compound	symmetry	system	functional	remark	result
MnMoZr	Cmcm	-	r²SCAN	-	bulk modulus K 139 GPa
ZnNa2Se2	Ibam	-	r2SCAN's bands fitted to HSE06's (with spin-orbit coupling)	-	E_CBM − E_VBM of the bands used (HSE06+SOC) 2.82 eV
(110)-oriented Bi4Ba3Li4 surface	Immm	-	r2SCAN+rVV10	-	surface energy γ 0.6 J m-2
Cd3TeS2	Fdd2	-	r2SCAN+rVV10	-	theoretical electronic band gap 1.2 eV
Pm3TlTe2	C2/c	-	HSE	4f levels left out	theoretical electronic band gap 0.0 eV
(0001)-oriented SrBON surface	R-3c	-	r²SCAN	-	surface energy γ 1.0 J m-2
Ga7Li2	Cm	-	r²SCAN	without LO-TO splitting	maximum zone-center phonon frequency (no LO-TO splitting) 381 1/cm
(011)-oriented Ni2Co2MgY surface	Imm2	-	r²SCAN	-	surface energy γ 1.7 J m-2
Y2O2(O2)	C2/m	-	r2SCAN's bands fitted to HSE06's (with spin-orbit coupling)	-	signed HSE06+SOC energy gap of the underlying bands (negative = overlap) 5.74 eV
Ti4Ga5Al	P4/m	(210) surface	r²SCAN	-	work function Φ 4.3 eV
Cr3AlMn2Se8	R-3m	-	HSE	-	theoretical electronic band gap 1.1 eV
CdBiSe2Br	Pnma	-	HSE06+D3	-	theoretical electronic band gap 2.3 eV